Calculated properties

formula  system  functional  remark  result
non-crystalline In2O3  O atom (neighbours In at 2.00 Å (which has 5 O), In at 2.07 Å (5 O), In at 2.12 Å (5 O)), sample 5, generated by quenching, no defect introduced  LAK ΔSCF on r²SCAN geometries  not checked against measurements; a learned potential made the glass  ΔBE(O 1s) relative to the O mean in the defect-free film -0.06 eV
elementary step HfF4(ads) + SiI3(ads) → HfF3(ads) + SiFI3(ads) on Si-terminated HfSi(210) (b < c < a axis setting)  -  RPBE//rev-vdW-DF2  an adsorbate has partly split; close to its periodic image, so may depend on the cell's size; a much lower path may exist; only an estimate, as no saddle converged; further bonds break past the saddle  barrier height from the separately adsorbed reactants 2.40 eV